When a Ga atom (bonded to 4 O; to 5 O without the defect; 2.02 Å from the defect) at an O vacancy holding one H (charge +1; as H on metal; the missing O was bonded to 1 In, 1 Ga and 2 Zn; nearest metals Ga at 2.0 Å, Zn at 2.2 Å, Zn at 2.4 Å, In at 3.0 Å and Ga at 3.1 Å) in amorphous InGaZnO4 is calculated with r²SCAN (remark: such values missed their lab check; a learned potential made the glass), the ⁷¹Ga QCC (C_Q) is 32.3 MHz and the ηQ is 0.69.
When B on Si's site next to C on O's site in α-quartz SiO2 (P3221) (charge 0, spin 1/2, about C1 symmetry, nucleus: O with 1 C at 1.38 Å and 1 Si at 1.63 Å, 1.38 Å from the atom with the most spin) is calculated with PBEsol on HSE06 geometries, the a_iso(¹⁷O) is -7.58 MHz, the oxygen-17 anisotropic hyperfine constant b, defined by A∥ = a + 2b is -22.7 MHz, the electric quadrupole interaction constant eQV_zz/h of O-17 is -9.09 MHz and the site spin magnetisation (Voronoi-cell integration) is 0.131 electrons.